DFT results

Q: What does r2SCAN+rVV10 give for a gain peak (mostly the antisymmetric deformation of CH3 bonded to Si) in the infrared difference spectrum (after less before, reacting groups only, field normal to the surface, 20 cm-1 line width) of the step O-H* + SiMe3(NMe2) → O-SiMe3* + HNMe2 on hydroxylated α-quartz SiO₂(0001) with 9.7 geminal Si–OH per nm² (in-plane cell area of 1.4 nm²) (remark: not checked against measurements; the product may have lower forms)?
A: The height-matched single-line IR intensity gained per simulation cell is 7.2 km/mol.

Task: estimate the r2SCAN+rVV10 result for a gain peak (mostly the symmetric C-H stretch of CH2 bonded to two C) in the infrared difference spectrum (after less before, reacting groups only, field normal to the surface, 20 cm-1 line width) of the step Si-H* + Ru(EtCp)(dmpd) → Si-Ru(EtCp)* + Hdmpd (dmpd = 2,4-dimethylpentadienyl) on H/Si(100)-(2×1) at 1 ML coverage (one H on each dimerized Si) (in-plane cell area of 1.2 nm²) (remark: not checked against measurements; the product may have lower forms).
Answer: height-matched single-line IR intensity gained per simulation cell 15 km/mol